First-principles data

DFT (r2SCAN) run on hexagonal HfZrCSb [P6_3mc] finished: states at the Fermi level = 0.46 per eV per atom